Computed values

Sc4BiS2 (P21/m), As substituting for Bi, 1 in 4 / DFT-PBEsol / D(E) averaged from about 0.4 eV below to about 0.4 eV above E_F: 0.586 states/eV per atom
ScZnGaAl (Pmmm), Ta substituting for Sc, 1 in 8 / DFT-PBEsol / D(E) averaged from about 0.4 eV below to about 0.4 eV above E_F: 0.305 states/eV per atom
Pd3AgCu2 (P-3m1), neutral Pd vacancy (next to 3 Ag, 3 Cu and 6 Pd), 54-atom cell / DFT-r2SCAN / D(E) averaged from about 0.4 eV below to about 0.4 eV above E_F: 0.496 states/eV per atom
La12InSn3 (P4/mmm) / r2SCAN+D3(BJ) / D(E) averaged from about 0.4 eV below to about 0.4 eV above E_F: 1.165 states/eV per atom